First-principles data

the W(110)/wz-AlN(0001)/W(110) heterostructure under short-circuit conditions (8 cation planes thick, bcc W strained to fit the film, abrupt single-domain model, polarized from bottom to top, with one N vacancy in the layer of cation plane 4 from the bottom, one per 42 Å², neutral cell) was studied in LDA on r2SCAN+rVV10 geometries (remark: not checked against measurements), where its vacancy formation energy (relative to N2 at 0 K, uncorrected) equals 5.90 eV.
a ferroelectric o-phase (Pca21) HfO₂ (111) layer between two grounded Ru (0001) contacts (6 cation planes thick, hcp Ru strained to fit the film, abrupt single-domain model, polarization counted from cubic fluorite, polarized from bottom to top, with one O vacancy just under cation plane 6 from the bottom (by its place in the cubic fluorite), on a site that is fourfold in the bulk, one per 45 Å², neutral cell) was studied in r2SCAN+rVV10 (remark: not checked against measurements; the vacancy moved to another sort of site, and these values are for that one), where its vacancy formation energy (relative to O2 at 0 K, uncorrected) equals 4.31 eV, its number of electrons that the defect gives the bottom electrode's own atoms (Bader) equals 0.01 and its number of electrons that the defect gives the top electrode's own atoms (Bader) equals 0.83.